Computed values

- tetragonal Y4In2O (space group I4/mmm, no. 139): DFT-PBEsol (remark: doubtful) phonon resistivity ρph perpendicular to c at T = 300 K 113.2 uOhm cm, phonon-limited resistivity along the c axis at 300 K 89.82 uOhm cm, λe-ph 0.288, mean free path of electrons at 300 K 5.939 nm
- hexagonal PtZn3 (space group P63/mmc, no. 194): DFT (r2SCAN) phonon resistivity ρph perpendicular to c at T = 300 K 9.756 uOhm cm, phonon-limited resistivity along the c axis at 300 K 7.047 uOhm cm, λe-ph 0.422, mean free path of electrons at 300 K 11.05 nm
- Mg3Si2 (space group P4/mbm): DFT (r2SCAN) phonon resistivity ρph perpendicular to c at T = 300 K 16.49 uOhm cm, phonon-limited resistivity along the c axis at 300 K 7.000 uOhm cm, λe-ph 0.328, mean free path of electrons at 300 K 14.58 nm
- BaPd2Au (space group R-3m): DFT (r2SCAN) phonon resistivity ρph perpendicular to c at T = 300 K 6.521 uOhm cm, phonon-limited resistivity along the c axis at 300 K 52.57 uOhm cm, λe-ph 0.215, mean free path of electrons at 300 K 17.54 nm
- hexagonal Sc3LiIn3Si2 (space group P-62m, no. 189): DFT (r2SCAN) phonon resistivity ρph perpendicular to c at T = 300 K 37.09 uOhm cm, phonon-limited resistivity along the c axis at 300 K 37.25 uOhm cm, λe-ph 0.369, mean free path of electrons at 300 K 6.049 nm
- tetragonal LaAuZn2Ge (space group I4mm, no. 107): DFT (r2SCAN) phonon resistivity ρph perpendicular to c at T = 300 K 23.25 uOhm cm, phonon-limited resistivity along the c axis at 300 K 30.63 uOhm cm, λe-ph 0.484, mean free path of electrons at 300 K 6.898 nm
- hexagonal WMo5C6 (space group P-6m2, no. 187): DFT (r2SCAN) phonon resistivity ρph perpendicular to c at T = 300 K 8.388 uOhm cm, phonon-limited resistivity along the c axis at 300 K 12.57 uOhm cm, λe-ph 0.179, mean free path of electrons at 300 K 22.03 nm
- hexagonal Ti4C2GeZn (space group P-6m2, no. 187): DFT (r2SCAN) phonon resistivity ρph perpendicular to c at T = 300 K 17.62 uOhm cm, phonon-limited resistivity along the c axis at 300 K 138.3 uOhm cm, λe-ph 0.335, mean free path of electrons at 300 K 8.010 nm
- tetragonal CaRh2Ge2 (space group I4/mmm, no. 139): DFT-PBEsol phonon resistivity ρph perpendicular to c at T = 300 K 17.42 uOhm cm, phonon-limited resistivity along the c axis at 300 K 8.905 uOhm cm, λe-ph 0.210, mean free path of electrons at 300 K 14.00 nm
- NiCo2SiGe (space group P-6m2), at 6 GPa: DFT (r2SCAN) phonon resistivity ρph perpendicular to c at T = 300 K 13.49 uOhm cm, phonon-limited resistivity along the c axis at 300 K 23.91 uOhm cm, λe-ph 0.246, mean free path of electrons at 300 K 7.252 nm
- tetragonal ordered Zr0.5Ti0.5Al3 (space group P4/mmm, no. 123): DFT (r2SCAN) phonon resistivity ρph perpendicular to c at T = 300 K 11.11 uOhm cm, phonon-limited resistivity along the c axis at 300 K 11.59 uOhm cm, λe-ph 0.367, mean free path of electrons at 300 K 9.386 nm
- BaPd2P4 (space group I4/mmm): DFT-PBEsol phonon resistivity ρph perpendicular to c at T = 300 K 33.84 uOhm cm, phonon-limited resistivity along the c axis at 300 K 66.43 uOhm cm, λe-ph 0.347, mean free path of electrons at 300 K 7.581 nm
- hexagonal NbCu2Al (space group P63/mmc, no. 194): DFT (r2SCAN) (remark: doubtful) phonon resistivity ρph perpendicular to c at T = 300 K 45.50 uOhm cm, phonon-limited resistivity along the c axis at 300 K 21.14 uOhm cm, λe-ph 0.139, mean free path of electrons at 300 K 11.62 nm
- tetragonal BaMg2Si2 (space group I4/mmm, no. 139): DFT-PBEsol phonon resistivity ρph perpendicular to c at T = 300 K 44.25 uOhm cm, phonon-limited resistivity along the c axis at 300 K 45.08 uOhm cm, λe-ph 0.238, mean free path of electrons at 300 K 9.558 nm
- tetragonal Zr2WRh (space group P4/mmm, no. 123): DFT (r2SCAN) phonon resistivity ρph perpendicular to c at T = 300 K 18.66 uOhm cm, phonon-limited resistivity along the c axis at 300 K 24.07 uOhm cm, λe-ph 0.405, mean free path of electrons at 300 K 7.586 nm
- tetragonal Sr2Ir2GaSi (space group P4mm, no. 99), at the lattice parameters of Sr2Ir2GaGe: DFT-PBEsol phonon resistivity ρph perpendicular to c at T = 300 K 33.37 uOhm cm, phonon-limited resistivity along the c axis at 300 K 23.38 uOhm cm, λe-ph 0.250, mean free path of electrons at 300 K 7.670 nm